{"compound": "Mn2OsSi", "space_group": "Pmmm, #47", "system": "lattice parameters set to Mn2FeSi values", "method": "optB86b-vdW", "near-Fermi-level density of states (DOS, window half-width ≈ 0.2 eV) [states/eV per atom]": 0.785, "Fermi-surface average of vF [10⁵ m/s]": 2.337, "spin polarization near EF [%]": 54.34, "highest spin magnetic moment among all atomic sites [Bohr magnetons]": 2.202}
{"compound": "BaPdNiGa", "space_group": "R3m, #160", "method": "r2SCAN", "near-Fermi-level density of states (DOS, window half-width ≈ 0.2 eV) [states/eV per atom]": 0.502, "Fermi-surface average of vF [10⁵ m/s]": 4.466, "free-carrier plasma energy averaged over all directions [eV]": 4.214, "basal-plane Drude plasma energy ħω_p [eV]": 4.980, "mean ρ0 × λ over crystal directions [10⁻¹⁶ Ω m²]": 14.95, "ρλ perpendicular to the c-axis [10⁻¹⁶ Ω m²]": 10.97}
{"compound": "Sc4Zn3Mg", "space_group": "R-3m, #166", "method": "LDA", "near-Fermi-level density of states (DOS, window half-width ≈ 0.2 eV) [states/eV per atom]": 1.024}
{"compound": "CoNiTe2O2", "space_group": "P4mm, #99", "system": "-2.4% (001) biaxial strain", "method": "PBEsol+SOC", "near-Fermi-level density of states (DOS, window half-width ≈ 0.2 eV) [states/eV per atom]": 0.721, "highest spin magnetic moment among all atomic sites [Bohr magnetons]": 0.464, "magnitude of the largest atomic orbital magnetic moment [Bohr magnetons]": 0.066}
{"compound": "MoVSe4", "space_group": "P-6m2", "method": "PBEsol+SOC", "near-Fermi-level density of states (DOS, window half-width ≈ 0.2 eV) [states/eV per atom]": 0.271, "highest spin magnetic moment among all atomic sites [Bohr magnetons]": 0.831, "magnitude of the largest atomic orbital magnetic moment [Bohr magnetons]": 0.002}
{"compound": "V3Zn", "space_group": "Cmmm, #65", "method": "MS-B86bl", "near-Fermi-level density of states (DOS, window half-width ≈ 0.2 eV) [states/eV per atom]": 0.984, "Fermi-surface average of vF [10⁵ m/s]": 3.167}
{"compound": "AgAl7", "space_group": "C2/m, #12", "system": "lattice parameters set to CuAl7 values", "method": "TM", "near-Fermi-level density of states (DOS, window half-width ≈ 0.2 eV) [states/eV per atom]": 0.367}
{"compound": "NiCuAl", "space_group": "Cmcm, #63", "system": "-2.4% (010) biaxial strain", "method": "r2SCAN", "near-Fermi-level density of states (DOS, window half-width ≈ 0.2 eV) [states/eV per atom]": 0.291, "strain-induced change in total energy [meV/atom]": 14.71, "mean in-plane stress σ∥ (positive = tensile) [GPa]": -8.878}
{"compound": "LaEuPo2", "space_group": "P4/mmm", "system": "+1.5% shear strain between [001] and [100]", "method": "r2SCAN", "near-Fermi-level density of states (DOS, window half-width ≈ 0.2 eV) [states/eV per atom]": 0.463, "Fermi-surface average of vF [10⁵ m/s]": 5.930, "spin polarization near EF [%]": 8.80, "highest spin magnetic moment among all atomic sites [Bohr magnetons]": 6.967, "strain-induced change in total energy [meV/atom]": 0.345, "shear stress [GPa]": 0.198}
{"compound": "Sn2Si2CGe3", "space_group": "Amm2, #38", "system": "-4.5% uniaxial deformation along [001], cell otherwise fixed", "method": "r2SCAN", "remark": "doubtful: the k-mesh, or the interpolation on it, may be too coarse", "near-Fermi-level density of states (DOS, window half-width ≈ 0.2 eV) [states/eV per atom]": 0.121}
{"compound": "Pt2CuAl", "space_group": "P4/mmm", "method": "LDA", "near-Fermi-level density of states (DOS, window half-width ≈ 0.2 eV) [states/eV per atom]": 0.184, "Fermi-surface average of vF [10⁵ m/s]": 5.876}
{"compound": "beta-MoB2", "space_group": "R-3m, #166", "system": "at 5 GPa", "method": "optB86b-vdW", "near-Fermi-level density of states (DOS, window half-width ≈ 0.2 eV) [states/eV per atom]": 0.311}
{"compound": "Sn3Pb5", "space_group": "P-43m", "method": "MS1", "near-Fermi-level density of states (DOS, window half-width ≈ 0.2 eV) [states/eV per atom]": 0.181}
{"compound": "ScMgAl", "space_group": "Imma, #74", "method": "r2SCAN", "near-Fermi-level density of states (DOS, window half-width ≈ 0.2 eV) [states/eV per atom]": 0.838, "free-carrier plasma energy averaged over all directions [eV]": 4.344, "mean ρ0 × λ over crystal directions [10⁻¹⁶ Ω m²]": 11.99}
{"compound": "CaZnSi2", "space_group": "R-3m, #166", "method": "r2SCAN+D3(BJ)+SOC", "remark": "doubtful", "near-Fermi-level density of states (DOS, window half-width ≈ 0.2 eV) [states/eV per atom]": 0.359}
{"compound": "BaZnGa", "space_group": "Imm2, #44", "method": "HSE06", "near-Fermi-level density of states (DOS, window half-width ≈ 0.2 eV) [states/eV per atom]": 0.372}